r²SCAN predicts that HfMn3Pd12 (P4/mmm) has a heat of formation of -0.50 eV/atom.
RPBE gives the (10-11) InCu4P10 surface (R3m, rhombohedral) an energy of hydrogen adsorption with the revised Perdew–Burke–Ernzerhof (RPBE) functional of -0.72 eV.
r²SCAN+rVV10 predicts that hexagonal RbMgF3 (P63/mmc) has a heat of formation of -3.59 eV/atom.
r²SCAN predicts that the (010) Ba3Si4P6 surface (P2_1/m, monoclinic) has a surface energy γ of 0.78 J m-2.